Calculated properties

L12 Mn3Ge(111) surface, outermost layer Mn3Ge, subsurface Mn3Ge by r²SCAN -> work function 4.3 eV
cerussite (lead(II) carbonate), substitutional bismuth on the lead site by HSE (remark: further charges may be stable) -> transition level above valence band (+1/-1) 3.74 eV, transition level below conduction band (+1/-1) 0.89 eV
BaTb2S4 [Pnma], (100) surface, ending in Ba over S by r²SCAN+rVV10 -> surface energy 0.8 J/m²
SrAl2O4 (strontium monoaluminate) [P21, no. 4], (100) facet, outermost layer O, subsurface 2 O, from the bulk band edges by HSE -> electron affinity 1.4 eV
HgCd2S3 [Cmc21], Fe on Cd's site, in the growth that favours it most by r²SCAN+rVV10 with HSE06 band edges (remark: further charges may be stable) -> formation energy with Fermi level in mid gap 0.13 eV
C7H7LaN2O8 [P-1, no. 2] by r²SCAN+rVV10 -> energy above hull 149 meV/atom, cohesive energy 5.30 eV/atom, density 2.49 g/cm³
V3Sn(110) surface [Pm-3n, no. 223], outermost layer 2 Sn, subsurface 2 V by r²SCAN -> work function 4.7 eV
SrV2O6 (strontium metavanadate) [C2/m, no. 12], self-localized electron by r²SCAN (remark: The perfect crystal gains by a distortion that a defect or a carrier set off in another calculation, so it is probably unstable at 0 K, and these numbers are for the undistorted form) -> trapping energy 0.62 eV, level below conduction band 1.46 eV, distortion energy 0.84 eV, hopping barrier 0.17 eV
MnPt2Se6 [C2/m, no. 12] by r²SCAN+rVV10 -> exfoliation energy 20.0 meV/Å², exfoliation energy 76 meV/atom, exfoliation energy from a better stacking 20.8 meV/Å²
Y4AlN3 [P63/mmc], (10-12) surface, ending in half a plane of Y over N, Al, half a plane of Y, YN, half a plane of Y, Y, 2 N, N, Al, Y, half a plane of Y and YN by r²SCAN -> outer atoms move out from slab middle (Y) -0.19 Å
Rb2Mg5As4 [Cmcm], Se on As's site, site 8f at 0 0.27 0.1, in the growth that favours it most by r²SCAN+rVV10 with HSE06 band edges -> formation energy with Fermi level in mid gap 0.13 eV
α-gallium germanium telluride, hydrogen in an interstitial position by r²SCAN+rVV10 with HSE06 band edges -> transition level above valence band (+1/-1) 0.17 eV, transition level below conduction band (+1/-1) 0.72 eV